formula  symmetry  system  functional  remark  result
FeBe3  P4/mmm  -  r2SCAN meta-GGA  not the ground state  volume 8.5 Å³/atom
L12 FePt3  Pm-3m  -  DFT (PBEsol)  not the ground state; without LO-TO splitting  highest zone-center phonon frequency 194 cm-1
Ag2ZnGeSeTe3  Cm  -  HSE06 hybrid DFT  doubtful  computed smallest direct gap 0.382 eV
Tl2ZnGeS4  I-42m  -  DFT-LDA  -  bulk modulus 42 GPa
NiAs-type MgSe  -  +2% isotropic strain within the (0001) plane  MACE-MPA-0 (machine-learned potential)  -  volume 21.7 Å³/atom
TiAuZnAl  Pmmm  -  MS-B86bl  -  density of states within about 0.2 eV of the Fermi level 0.529 states/eV per atom; mean Fermi velocity 4.688 10⁵ m/s
SrLaAu2P2  P-3m1  uniaxially strained by -3.6% along [11-20]  DFT (PBEsol)  without LO-TO splitting  highest zone-center phonon frequency 282 cm-1
RuNiMgGa  F-43m  with the lattice vectors of RuNiZnGa  PBEsol+DMFT  -  computed band gap 0.00 eV